Calculated properties

[DFT-r2SCAN] Au8Ga2Si [No. 12]: NN Au–Si separation = 2.50 Å, NN Au–Ga separation = 2.57 Å, nearest-neighbour Au–Au distance = 2.78 Å
[DFT-HSE06] La3AuS6 [No. 2]: calculated VBM–CBM gap = 1.70 eV
[r2SCAN+U] Ba2CoPaO6 [No. 225]: EFG V_zz (Ba) = 0.00 ×10²¹ V/m², EFG V_zz (Co) = 0.00 ×10²¹ V/m², EFG V_zz (Pa) = 0.00 ×10²¹ V/m², EFG V_zz (O) = 5.10 ×10²¹ V/m², asymmetry parameter of the electric field gradient at O = 0.00, modulus of the oxygen nuclear quadrupole coupling e²Qq/h = 3.15 MHz
[DFT-r2SCAN] TiCr2Si6 [No. 21]: saturation magnetisation μ_0M_s = 0.20 T, spin polarisation at the Fermi level = -26 %